At the PET-OMat-S (machine-learned potential) level, hexagonal VSiC₂ in P6₃mc, No. 186 (remark: without LO-TO splitting) shows a highest-frequency Γ mode without LO–TO splitting of 753 1/cm. According to DFT-PBEsol, BaLaAlO4 in I4mm (remark: without LO-TO splitting) has a highest-frequency Γ mode without LO–TO splitting of 597 1/cm. According to SevenNet-l3i5 (machine-learned potential), trigonal BiInGa₂O₆ in P3̄m1, No. 164 (remark: without LO-TO splitting) has a highest-frequency Γ mode without LO–TO splitting of 624 1/cm. According to PET-OMat-S (machine-learned potential), orthorhombic PdNiSn₂ in Pmn2₁, No. 31 (remark: without LO-TO splitting) has a highest-frequency Γ mode without LO–TO splitting of 198 1/cm.